First-principles data

Calculations on tetragonal Li2PbGeS4 [I-42m, No. 121] with an optimally tuned hybrid (PBE-based) yield a tuned short-range Hartree–Fock exchange fraction of 27.1 % and a spatial spread of the Wannier orbital on which the hybrid functional is tuned of 3.52 Å².
With an optimally tuned hybrid (PBE-based), we obtain for K4Hf5O12 [P-3m1] a tuned short-range Hartree–Fock exchange fraction of 28.1 % and a spatial spread of the Wannier orbital on which the hybrid functional is tuned of 1.17 Å².
With an optimally tuned hybrid (PBE-based), we obtain for tetragonal AgZn2GaS4 [I-42m, No. 121] a tuned short-range Hartree–Fock exchange fraction of 29.0 % and a spatial spread of the Wannier orbital on which the hybrid functional is tuned of 2.05 Å².
With an optimally tuned hybrid (PBE-based), we obtain for orthorhombic SrCaSi [Pnma, No. 62] a tuned short-range Hartree–Fock exchange fraction of 15.0 % and a spatial spread of the Wannier orbital on which the hybrid functional is tuned of 5.09 Å².
Calculations on tetragonal Bi2OS2 [P4/nmm, No. 129] with an optimally tuned hybrid (PBE-based) yield a tuned short-range Hartree–Fock exchange fraction of 22.5 % and a spatial spread of the Wannier orbital on which the hybrid functional is tuned of 2.83 Å².
Calculations on orthorhombic BaCu2Se2 with an optimally tuned hybrid (PBE-based) yield a tuned short-range Hartree–Fock exchange fraction of 31.9 % and a spatial spread of the Wannier orbital on which the hybrid functional is tuned of 2.78 Å².
With an optimally tuned hybrid (PBE-based), we obtain for Ba2InO3F [P4/nmm] a tuned short-range Hartree–Fock exchange fraction of 22.7 % and a spatial spread of the Wannier orbital on which the hybrid functional is tuned of 1.68 Å².
Calculations on trigonal InGeSe3 [P-31m, No. 162] with an optimally tuned hybrid (PBE-based) yield a tuned short-range Hartree–Fock exchange fraction of 25.1 % and a spatial spread of the Wannier orbital on which the hybrid functional is tuned of 5.87 Å².
Calculations on tetragonal ordered Mg0.25Hg0.25Zn0.5S [I-42m, No. 121] with an optimally tuned hybrid (PBE-based) yield a tuned short-range Hartree–Fock exchange fraction of 29.4 % and a spatial spread of the Wannier orbital on which the hybrid functional is tuned of 3.46 Å².
Calculations on scheelite-type HfGeO4 with an optimally tuned hybrid (PBE-based) yield a tuned short-range Hartree–Fock exchange fraction of 27.3 % and a spatial spread of the Wannier orbital on which the hybrid functional is tuned of 1.02 Å².
Calculations on Mg4ZnO5 [C2/m] with an optimally tuned hybrid (PBE-based) yield a tuned short-range Hartree–Fock exchange fraction of 34.2 % and a spatial spread of the Wannier orbital on which the hybrid functional is tuned of 0.89 Å².
Calculations on chalcopyrite CuAlS2 with an optimally tuned hybrid (PBE-based) yield a tuned short-range Hartree–Fock exchange fraction of 26.6 % and a spatial spread of the Wannier orbital on which the hybrid functional is tuned of 2.94 Å².
With an optimally tuned hybrid (PBE-based), we obtain for tetragonal Ag2MgGeO4 [I-4, No. 82] a tuned short-range Hartree–Fock exchange fraction of 41.3 % and a spatial spread of the Wannier orbital on which the hybrid functional is tuned of 0.75 Å².
Calculations on RbSb2Se4 [P-1] with an optimally tuned hybrid (PBE-based) yield a tuned short-range Hartree–Fock exchange fraction of 29.5 % and a spatial spread of the Wannier orbital on which the hybrid functional is tuned of 2.40 Å².
With an optimally tuned hybrid (PBE-based), we obtain for Ba3(AsO4)2 [R-3m] a tuned short-range Hartree–Fock exchange fraction of 29.4 % and a spatial spread of the Wannier orbital on which the hybrid functional is tuned of 2.08 Å².
With an optimally tuned hybrid (PBE-based), we obtain for cubic LiZnP [F-43m, No. 216] a tuned short-range Hartree–Fock exchange fraction of 23.1 % and a spatial spread of the Wannier orbital on which the hybrid functional is tuned of 3.63 Å².
With an optimally tuned hybrid (PBE-based), we obtain for Cu2GaAlTe4 [C2] a tuned short-range Hartree–Fock exchange fraction of 31.9 % and a spatial spread of the Wannier orbital on which the hybrid functional is tuned of 3.13 Å².
Calculations on orthorhombic Li2HfSe2S [Immm, No. 71] with an optimally tuned hybrid (PBE-based) yield a tuned short-range Hartree–Fock exchange fraction of 33.6 % and a spatial spread of the Wannier orbital on which the hybrid functional is tuned of 2.47 Å².
With an optimally tuned hybrid (PBE-based), we obtain for orthorhombic Ba2YGaTe5 [Cmc2_1, No. 36] a tuned short-range Hartree–Fock exchange fraction of 41.5 % and a spatial spread of the Wannier orbital on which the hybrid functional is tuned of 3.54 Å².
With an optimally tuned hybrid (PBE-based), we obtain for rhombohedral BiCd2AlO6 [R3, No. 146] a tuned short-range Hartree–Fock exchange fraction of 21.3 % and a spatial spread of the Wannier orbital on which the hybrid functional is tuned of 1.42 Å².
With an optimally tuned hybrid (PBE-based), we obtain for triclinic BiSc17Ir6O36 [P1, No. 1] a tuned short-range Hartree–Fock exchange fraction of 22.5 % and a spatial spread of the Wannier orbital on which the hybrid functional is tuned of 3.11 Å².
Calculations on Mg3MoO6 [R-3] with an optimally tuned hybrid (PBE-based) yield a tuned short-range Hartree–Fock exchange fraction of 23.5 % and a spatial spread of the Wannier orbital on which the hybrid functional is tuned of 1.08 Å².
Calculations on rhombohedral ZnInAsTe [R3m, No. 160] with an optimally tuned hybrid (PBE-based) yield a tuned short-range Hartree–Fock exchange fraction of 30.8 % and a spatial spread of the Wannier orbital on which the hybrid functional is tuned of 3.50 Å².
Calculations on Cs2ZrCl6 [Fm-3m] with an optimally tuned hybrid (PBE-based) yield a tuned short-range Hartree–Fock exchange fraction of 43.2 % and a spatial spread of the Wannier orbital on which the hybrid functional is tuned of 1.87 Å².
Calculations on stannite Cu2ZnSiS4 with an optimally tuned hybrid (PBE-based) yield a tuned short-range Hartree–Fock exchange fraction of 24.7 % and a spatial spread of the Wannier orbital on which the hybrid functional is tuned of 3.66 Å².
With an optimally tuned hybrid (PBE-based), we obtain for rhombohedral Cu2FeSn3S8 [R-3m, No. 166] a tuned short-range Hartree–Fock exchange fraction of 20.1 % and a spatial spread of the Wannier orbital on which the hybrid functional is tuned of 2.16 Å².
With an optimally tuned hybrid (PBE-based), we obtain for monoclinic Cu2TiSe3 [C2/m, No. 12] a tuned short-range Hartree–Fock exchange fraction of 26.5 % and a spatial spread of the Wannier orbital on which the hybrid functional is tuned of 2.55 Å².
With an optimally tuned hybrid (PBE-based), we obtain for monoclinic ordered BeGeAs1.5P0.5 [C2, No. 5] a tuned short-range Hartree–Fock exchange fraction of 25.3 % and a spatial spread of the Wannier orbital on which the hybrid functional is tuned of 3.08 Å².
Calculations on monoclinic Ti7SiO16 [Pc, No. 7] with an optimally tuned hybrid (PBE-based) yield a tuned short-range Hartree–Fock exchange fraction of 24.2 % and a spatial spread of the Wannier orbital on which the hybrid functional is tuned of 1.01 Å².
Calculations on orthorhombic perovskite SrZrO3 [Pnma, No. 62] with an optimally tuned hybrid (PBE-based) yield a tuned short-range Hartree–Fock exchange fraction of 25.8 % and a spatial spread of the Wannier orbital on which the hybrid functional is tuned of 1.24 Å².
With an optimally tuned hybrid (PBE-based), we obtain for Ag2CdSiS4 [I-42m] a tuned short-range Hartree–Fock exchange fraction of 28.5 % and a spatial spread of the Wannier orbital on which the hybrid functional is tuned of 2.09 Å².
Calculations on orthorhombic Cs2AgNbS4 [Fddd, No. 70] with an optimally tuned hybrid (PBE-based) yield a tuned short-range Hartree–Fock exchange fraction of 26.5 % and a spatial spread of the Wannier orbital on which the hybrid functional is tuned of 2.55 Å².